LAK ΔSCF on r2SCAN geometries gives the metal atom (of those within 4 Å) whose 1s level changes most at interstitial H (charge +1) in a-GaZnO (Ga:Zn = 2:1) (remark: not checked against measurements; a learned potential made the glass; some sites include a lasting rearrangement of the glass) a scatter (1σ) of the core-level Ga 2p binding-energy shift (over 19 sites where that is Ga) of 0.33 eV and a scatter (1σ) of the core-level Zn 2p binding-energy shift (over 13 sites where that is Zn) of 0.34 eV.